Computed values

[r2SCAN shifted to the HSE06 gap] GdNb2O6 (P-1): theoretical energy difference ΔE (absorption onset minus band gap) = 0.03 eV, optical absorption edge at 10 μm⁻¹ (direct transitions only) = 1.53 eV, α_direct at λ = 589 nm = 15 per μm, ideal solar conversion efficiency of a 0.5 micron thick PV cell without phonon-assisted absorption = 30.6 %
[r2SCAN+rVV10 shifted to the HSE06 gap] Tl8NpS6 (R-3): long-wavelength index of refraction = 2.97, optical dielectric constant = 8.84, RI at 589 nm = 3.55, static electronic birefringence = 0.052, Δn at 589 nm = 0.160, optical absorption edge at 1 μm⁻¹ (direct transitions only) = 1.96 eV
[r2SCAN+rVV10] K3TiBr7 (Cm): VB1–VB2 splitting = 0.39 eV
[DFT-r2SCAN] NbMoCo (Fddd): Nb-4d N(EF) per eV per Nb atom = 1.11, Mo-4d N(EF) per eV per Mo atom = 0.93, Co-3d N(EF) per eV per Co atom = 0.85
[DFT-r2SCAN] Ni3AsSe (Pmc21): DOS at EF = 0.74 per eV per atom
[DFT-r2SCAN] K6MgO4 (P6_3mc): Mg–O nearest-neighbor distance = 2.00 Å, K–O nearest-neighbor distance = 2.65 Å
[DFT-r2SCAN] Mg4Zn3 (P6/mmm): mean Bader basin volume V_Bader of Mg = 9.9 Å^3, mean Bader basin volume V_Bader of Zn = 24.2 Å^3
[r2SCAN+rVV10] Cs2AlBSe4 (C2): VB1–VB2 splitting = 0.44 eV